- Sc-Zn-Sn compound ScZnSn (space group P6_3/mmc): r²SCAN Sc-3d N(EF) per eV per Sc atom 0.89, Zn-3d N(EF) per eV per Zn atom 0.008, Sn-5s N(EF) per eV per Sn atom 0.024, Sn-5p N(EF) per eV per Sn atom 0.12
- Ca3Ga2Si2 (space group C2/m): r²SCAN Ca-3d N(EF) per eV per Ca atom 0.30, Ga-4s N(EF) per eV per Ga atom 0.019, Ga-4p N(EF) per eV per Ga atom 0.36, Si-3p N(EF) per eV per Si atom 0.25
- Y2RhAs (yttrium rhodium arsenide) (space group Amm2): r²SCAN Y-4d N(EF) per eV per Y atom 0.092, Rh-4d N(EF) per eV per Rh atom 0.12, As-4s N(EF) per eV per As atom 0.004, As-4p N(EF) per eV per As atom 0.069
- Pd3CuGe2 (palladium copper germanide) (space group Ibam): r²SCAN Pd-4d N(EF) per eV per Pd atom 0.34, Cu-3d N(EF) per eV per Cu atom 0.16, Ge-4s N(EF) per eV per Ge atom 0.13, Ge-4p N(EF) per eV per Ge atom 0.59
- Sc-Zr-Ni compound Sc2ZrNi3 (space group Cmmm): r²SCAN Sc-3d N(EF) per eV per Sc atom 0.58, Zr-4d N(EF) per eV per Zr atom 0.80, Ni-3d N(EF) per eV per Ni atom 0.52
- CaPa2F11 (calcium protactinium fluoride) (space group Ibam): r²SCAN Ca-3d N(EF) per eV per Ca atom 0.001, Pa-6d N(EF) per eV per Pa atom 0.018, Pa-5f N(EF) per eV per Pa atom 3.83, F-2p N(EF) per eV per F atom 0.012
- Y4CNSe2 (space group P2/m): r²SCAN Y-4d N(EF) per eV per Y atom 0.44, C-2p N(EF) per eV per C atom 0.066, N-2p N(EF) per eV per N atom 0.039, Se-4p N(EF) per eV per Se atom 0.057
- Sc-Ni-Ga compound Sc3Ni2Ga3 (space group P-62m): r²SCAN Sc-3d N(EF) per eV per Sc atom 0.74, Ni-3d N(EF) per eV per Ni atom 0.34, Ga-4s N(EF) per eV per Ga atom 0.031, Ga-4p N(EF) per eV per Ga atom 0.43
- Ca-La-In compound CaLaIn (space group P6_3/mmc): r²SCAN Ca-3d N(EF) per eV per Ca atom 0.074, La-5d N(EF) per eV per La atom 0.18, La-4f N(EF) per eV per La atom 0.030, In-5s N(EF) per eV per In atom 0.004, In-5p N(EF) per eV per In atom 0.13
- Ru-Ir-Bi compound RuIrBi6 (space group C2/m): r²SCAN+rVV10 Ru-4d N(EF) per eV per Ru atom 1.36, Ir-5d N(EF) per eV per Ir atom 0.45, Bi-6s N(EF) per eV per Bi atom 0.024, Bi-6p N(EF) per eV per Bi atom 0.82
- Sr-Ti-Pt-Ga compound Sr2TiPt4Ga3 (space group P-4m2): r²SCAN Sr-4d N(EF) per eV per Sr atom 0.33, Ti-3d N(EF) per eV per Ti atom 1.19, Pt-5d N(EF) per eV per Pt atom 0.18, Ga-4s N(EF) per eV per Ga atom 0.045, Ga-4p N(EF) per eV per Ga atom 0.37
- Sr2AgSi3 (strontium silver silicide) (space group Fddd): r²SCAN Sr-4d N(EF) per eV per Sr atom 0.21, Ag-4d N(EF) per eV per Ag atom 0.020, Si-3p N(EF) per eV per Si atom 0.18
- Co4GeAs3 (space group Pm): r²SCAN Co-3d N(EF) per eV per Co atom 0.53, Ge-4s N(EF) per eV per Ge atom 0.027, Ge-4p N(EF) per eV per Ge atom 0.10, As-4s N(EF) per eV per As atom 0.036, As-4p N(EF) per eV per As atom 0.13
- Ag3CdCl8 (silver cadmium chloride) (space group C2/m): r²SCAN+rVV10 Ag-4d N(EF) per eV per Ag atom 0.47, Cd-4d N(EF) per eV per Cd atom 0.003, Cl-3p N(EF) per eV per Cl atom 0.34
- Ca-Mg-Au-Al compound Ca2MgAu2Al3 (space group Cm): r²SCAN Ca-3d N(EF) per eV per Ca atom 0.40, Au-5d N(EF) per eV per Au atom 0.058, Al-3p N(EF) per eV per Al atom 0.42
- SrRh2P2 (strontium rhodium phosphide) (space group I4/mmm): r²SCAN Sr-4d N(EF) per eV per Sr atom 0.42, Rh-4d N(EF) per eV per Rh atom 0.68, P-3p N(EF) per eV per P atom 0.38
- Ca3Sb4 (space group Fdd2): r²SCAN+rVV10 Ca-3d N(EF) per eV per Ca atom 0.11, Sb-5s N(EF) per eV per Sb atom 0.021, Sb-5p N(EF) per eV per Sb atom 0.29
- Ca-Zn-Sn compound Ca2Zn6Sn3 (space group P-62m): r²SCAN Ca-3d N(EF) per eV per Ca atom 0.34, Zn-3d N(EF) per eV per Zn atom 0.006, Sn-5s N(EF) per eV per Sn atom 0.009, Sn-5p N(EF) per eV per Sn atom 0.22
- Pd-Ag-Ga compound Pd8AgGa2 (space group C2/m): r²SCAN Pd-4d N(EF) per eV per Pd atom 0.42, Ag-4d N(EF) per eV per Ag atom 0.054, Ga-4s N(EF) per eV per Ga atom 0.097, Ga-4p N(EF) per eV per Ga atom 0.21
- Ba-Ca-Al-Sn compound Ba2Ca3Al5Sn (space group P-6m2): r²SCAN Ba-5d N(EF) per eV per Ba atom 0.15, Ca-3d N(EF) per eV per Ca atom 0.24, Al-3p N(EF) per eV per Al atom 0.27, Sn-5s N(EF) per eV per Sn atom 0.010, Sn-5p N(EF) per eV per Sn atom 0.20
- VNi14Al (space group P4/mmm): r²SCAN V-3d N(EF) per eV per V atom 0.80, Ni-3d N(EF) per eV per Ni atom 1.10, Al-3p N(EF) per eV per Al atom 0.19
- CaAgSn (space group P-6m2): r²SCAN Ca-3d N(EF) per eV per Ca atom 0.18, Ag-4d N(EF) per eV per Ag atom 0.045, Sn-5s N(EF) per eV per Sn atom 0.010, Sn-5p N(EF) per eV per Sn atom 0.39
- Y-Ag-Sn compound Y3Ag4Sn4 (space group Immm): r²SCAN Y-4d N(EF) per eV per Y atom 0.40, Ag-4d N(EF) per eV per Ag atom 0.040, Sn-5s N(EF) per eV per Sn atom 0.013, Sn-5p N(EF) per eV per Sn atom 0.18
- La-Co-Ni compound La3Co4Ni2 (space group C2/m): r²SCAN La-5d N(EF) per eV per La atom 0.46, La-4f N(EF) per eV per La atom 0.041, Co-3d N(EF) per eV per Co atom 0.51, Ni-3d N(EF) per eV per Ni atom 0.40
- Eu2MgNpO6 (space group C2/m): r²SCAN+U Eu-5d N(EF) per eV per Eu atom 0.067, Eu-4f N(EF) per eV per Eu atom 4.63, Np-6d N(EF) per eV per Np atom 0.018, Np-5f N(EF) per eV per Np atom 0.17, O-2p N(EF) per eV per O atom 0.053
- Li-Pb compound Li3Pb (space group Fm-3m): r²SCAN Pb-6s N(EF) per eV per Pb atom 0.018, Pb-6p N(EF) per eV per Pb atom 1.07
- Ag-Zn-Al compound Ag2ZnAl3 (space group P6_3/mmc): r²SCAN Ag-4d N(EF) per eV per Ag atom 0.067, Zn-3d N(EF) per eV per Zn atom 0.010, Al-3p N(EF) per eV per Al atom 0.30
- Ti-Ru-Ir compound Ti4Ru3Ir (space group Pmmm): r²SCAN Ti-3d N(EF) per eV per Ti atom 0.41, Ru-4d N(EF) per eV per Ru atom 0.14, Ir-5d N(EF) per eV per Ir atom 0.49
- D019 GaTi3: r²SCAN Ti-3d N(EF) per eV per Ti atom 0.71, Ga-4s N(EF) per eV per Ga atom 0.017, Ga-4p N(EF) per eV per Ga atom 0.11
- Sc3Rh2Si3 (scandium rhodium silicide) (space group Cmcm): r²SCAN Sc-3d N(EF) per eV per Sc atom 0.53, Rh-4d N(EF) per eV per Rh atom 0.49, Si-3p N(EF) per eV per Si atom 0.25
- Ba-Ag-In compound BaAg6In6 (space group Immm): r²SCAN Ba-5d N(EF) per eV per Ba atom 0.67, Ag-4d N(EF) per eV per Ag atom 0.046, In-5s N(EF) per eV per In atom 0.068, In-5p N(EF) per eV per In atom 0.35
- BaPd2InGe (barium palladium indium germanide) (space group P4/nmm): r²SCAN Ba-5d N(EF) per eV per Ba atom 0.60, Pd-4d N(EF) per eV per Pd atom 0.28, In-5s N(EF) per eV per In atom 0.051, In-5p N(EF) per eV per In atom 0.84, Ge-4s N(EF) per eV per Ge atom 0.052, Ge-4p N(EF) per eV per Ge atom 0.75